When diffusion of the pair of substitutional Cl and a vacancy on Rh sites along the Σ5 (310)[001] symmetric tilt grain boundary in CsCl-type RhAl is calculated with DFT (r2SCAN) (remark: not checked against measurements), the segregation energy from the same defect in bulk RhAl (negative if bound) is -2.19 eV.